First-principles data

Formula & System & Functional & Remark & Thermochemical onset at 0 K [eV] \\
\hline
gas-phase ion-pair formation e⁻ + GeH3(OSiMe3) → GeH2(OSiMe3)⁺ + H⁻ + e⁻ & - & PBE0-D3(BJ)//ωB97X-D3(BJ) & not checked against measurements & 9.82 \\
electron-induced loss of a singly charged iodine cation from gas-phase SiHBrI leaving neutral SiHBr and 2 free electrons & - & CCSD(T)//ωB97X-D3(BJ) & not checked against measurements & 12.06 \\
the gas-phase dissociative electron attachment e⁻ + AcOEt → CH3CHOC(O)CH3⁻ + H & parent molecule: ethyl acetate & B2GP-PLYP-D3(BJ)//ωB97X-D3(BJ) & not checked against measurements & 3.73 \\
gas-phase ion-pair formation e⁻ + ZrCpH → ZrH⁺ + Cp⁻ + e⁻ & - & B2GP-PLYP-D3(BJ)//ωB97X-D3(BJ) & not checked against measurements & 9.63 \\
gas-phase electron–InF2Br collision process yielding the InF2⁺ fragment ion, a neutral Br atom and 2 free electrons & - & r2SCAN-D4//ωB97X-D3(BJ) & not checked against measurements & 12.19 \\
the gas-phase dissociative ionization e⁻ + ZnMeBr → ZnBr⁺ + CH3 + 2 e⁻ & - & ωB97M-V//ωB97X-D3(BJ) & not checked against measurements & 11.81 \\
dissociative electron capture by gaseous CHFClI to give CHFI⁻ and atomic chlorine & - & B2GP-PLYP-D3(BJ)//ωB97X-D3(BJ) & not checked against measurements & 1.86 \\
gas-phase dissociative ionization e⁻ + Zr(MeCp)2 → Zr(MeCp)⁺ + MeCp + 2 e⁻ & - & PBE0-D3(BJ)//ωB97X-D3(BJ) & not checked against measurements & 10.01 \\
I⁻ + CH3⁺ ion-pair channel of gas-phase CH3I under electron impact & - & CCSD(T)//ωB97X-D3(BJ) & not checked against measurements & 9.18 \\
dissociative electron capture by gaseous AlCl2Br to give AlCl2⁻ and atomic bromine & - & r2SCAN-D4//ωB97X-D3(BJ) & not checked against measurements & 2.10 \\
the gas-phase dissociative electron attachment e⁻ + PH2Ph → PH2⁻ + Ph & - & ωB97M-V//ωB97X-D3(BJ) & not checked against measurements & 2.31 \\
fragmentation of an isolated CF3OCH3 molecule into CF3⁻ and OCH3 upon electron attachment & parent molecule: methyl trifluoromethyl ether & CCSD(T)//ωB97X-D3(BJ) & not checked against measurements & 2.74 \\
the gas-phase dissociative electron attachment e⁻ + CCl3O → CCl3 + O⁻ & parent molecule: trichloromethoxy radical & r2SCAN-D4//ωB97X-D3(BJ) & not checked against measurements & 2.28 \\
dissociative electron capture by gaseous SiF2ClBr to give SiF2Cl⁻ and atomic bromine & - & r2SCAN-D4//ωB97X-D3(BJ) & not checked against measurements & 1.67 \\
OH⁻ formation from MnO(OH) by gas-phase DEA with loss of neutral MnO & - & r2SCAN-D4//ωB97X-D3(BJ) & not checked against measurements & 1.82 \\
electron-impact dissociative attachment of Al(CF3)Cl gas forming Al(CF3) and Cl⁻ & - & PBE0-D3(BJ)//ωB97X-D3(BJ) & not checked against measurements & 0.02 \\
gas-phase dissociative ionization e⁻ + BH(NEtMe) → B(NEtMe)⁺ + H + 2 e⁻ & - & CCSD(T)//ωB97X-D3(BJ) & not checked against measurements & 11.05 \\
the gas-phase dissociative ionization e⁻ + LaOCl → LaCl⁺ + O + 2 e⁻ & - & PBE0-D3(BJ)//ωB97X-D3(BJ) & not checked against measurements & 13.13 \\
electron-impact fragmentation of SnH2(OH2) gas into the anion SnH2⁻ and the cation H2O⁺ & - & PBE0-D3(BJ)//ωB97X-D3(BJ) & not checked against measurements & 11.66 \\
dissociative electron capture by gaseous MoCl5(NH2) to give MoCl4(NH2)⁻ and atomic chlorine & - & ωB97M-V//ωB97X-D3(BJ) & not checked against measurements; far from the other functionals & -3.06 \\
gas-phase dissociative ionization e⁻ + BEt3 → BEt2⁺ + C2H5 + 2 e⁻ & - & ωB97M-V//ωB97X-D3(BJ) & not checked against measurements & 10.06 \\
gas-phase dissociative electron attachment e⁻ + BH2(NMe2) → BH(NMe2)⁻ + H & - & CCSD(T)//ωB97X-D3(BJ) & not checked against measurements & 4.57 \\
gas-phase ion-pair formation e⁻ + BMe2(OSiH3) → BMe2⁺ + SiH3O⁻ + e⁻ & - & PBE0-D3(BJ)//ωB97X-D3(BJ) & not checked against measurements & 9.22 \\
gas-phase dissociative electron attachment e⁻ + Ru(EtCp)Et(CO)2 → Ru(EtCp)(CO)2⁻ + C2H5 & - & r2SCAN-D4//ωB97X-D3(BJ) & not checked against measurements & 0.20 \\